Computed values

Compound, System, Functional, Remark, ΔE relative to the preferred form with site symmetry mm2 [eV], Average distance from As to its nearest neighbors [Å], off-site displacement of the arsenic atom [Å]
Si₃Ge (space group P-4m2) in which As replaces 1.04% of the Si atoms (3.8×10²⁰ cm⁻³), "ordered alloy, periodic array of neutral dopants, site beside 2 Si and 2 Ge, at the undoped r2SCAN lattice, a competing form, moved to the site beside 4 Si, site symmetry -42m", DFT-r2SCAN, not checked against measurements, 0.05, 2.432, 0.00